Computed values

monoclinic W<sub>17</sub>O<sub>47</sub> in P2/m; r2SCAN+rVV10//rev-vdW-DF2 (remark: not checked against measurements; open d shells are described poorly without a U); E<sub>f</sub>: -2.32 eV/atom
short-circuited MoSi<sub>2</sub>/o-HfO<sub>2</sub>/MoSi<sub>2</sub> heterostructure (polar Pca2_1 phase, Si-terminated electrodes, all layers (001)-oriented), 8 cation planes thick, tetragonal MoSi2 strained to fit the film, abrupt single-domain model, polarization counted from cubic fluorite, planes counted from the interface that the polarization points away from; r2SCAN+rVV10 (remark: not checked against measurements); out-of-plane component of the cation–anion relative polar displacement for cation layer 2: 0.31 Å; out-of-plane component of the cation–anion relative polar displacement for cation layer 3: 0.32 Å; out-of-plane component of the cation–anion relative polar displacement for cation layer 4: 0.33 Å; out-of-plane component of the cation–anion relative polar displacement for cation layer 5: 0.33 Å; out-of-plane component of the cation–anion relative polar displacement for cation layer 6: 0.34 Å; out-of-plane component of the cation–anion relative polar displacement for cation layer 7: 0.35 Å
Σ29 (520)[001] symmetric tilt grain boundary in fluorite CoSi2; LDA + Landauer transport (remark: the same calculation in r2SCAN missed its lab check on pure metals' clean boundaries; its magnetic state is unsure); specific resistance: 2.01 fΩ m²; mean electron reflectance: 62.0 %; areal Landauer conductance: 0.3081 ×10¹⁵ S/m²
reaction Mo(NH2)Cp2* → MoCp2(NH)* + H* on Mo/N-terminated β-Mo2N(001); harmonic transition-state theory on r2SCAN+rVV10//rev-vdW-DF2 (remark: the same calculation in rev-vdW-DF2 missed its lab check on barriers; the program warned about an electronic state); log₁₀(k_−1/s⁻¹), reverse step, per site with θ = 1 for each reacting adsorbate, T = 300 °C: 1.6
amorphous SiO<sub>2</sub> with 4.1 OH per 100 Å² of surface, reaction O-H* + ZrCp(NMe2)3 → O-Zr(C5H5)(NMe2)2* + HNMe2 (with further changes of bonds; ZrCp(NMe2)3 = (cyclopentadienyl)tris(dimethylamido)zirconium), 1.45 nm² cell, gas at 10 Pa; transition-state theory on rev-vdW-DF2//r2SCAN+rVV10 (remark: this method missed its lab check on sticking probabilities; an upper limit; no saddle was found; one patch of a glass that a learned potential made; the slab has a lower form); log10 of the fraction of impinging molecules that react at 250 °C: 0.0
CH<sub>3</sub>N(CH<sub>2</sub>)CH<sub>2</sub>(ads) → CH<sub>3</sub>N(CH)CH<sub>2</sub>(ads) + H(ads) on the Mo(110) surface; harmonic transition-state theory on RPBE//rev-vdW-DF2; log10 of the forward rate constant in s⁻¹ at 200 °C: 7.5; log10 of the forward rate constant in s⁻¹ at 300 °C: 8.5; log10 of the forward rate constant in s⁻¹ at 400 °C: 9.2; log₁₀(k_−1/s⁻¹), reverse step, per site with θ = 1 for each reacting adsorbate, T = 300 °C: 4.4
[Zn(C<sub>3</sub>H<sub>6</sub>NO<sub>2</sub>)(H<sub>2</sub>O)<sub>4</sub>]⁺(aq), octahedral, singlet, ligand bound by 1 amine N and 1 carboxyl O; ligand, in any protonation state: L-alaninate; ωB97M-V/SMD//B3LYP-D4 with 12 explicit outer waters; net intrinsic atomic orbital charge of the outer-sphere water molecules: 0.26 e
indium gallium oxide (amorphous, 3 In per 1 Ga), In atom (bonded to 5 O; 3.61 Å from the defect) at interstitial H (charge -1; as a hydroxyl; nearest metals In at 2.6 Å, In at 2.7 Å, In at 2.8 Å, In at 2.9 Å and In at 3.1 Å); r²SCAN (remark: such values missed their lab check, which had only other elements; a learned potential made the glass; it may ionize in a larger cell; metals trap two of the electrons, and in HSE06 such forms are almost never as stable as charge +1; the sign means little, as η is near 1); C_Q(¹¹⁵In): 239 MHz; electric field gradient asymmetry parameter: 0.95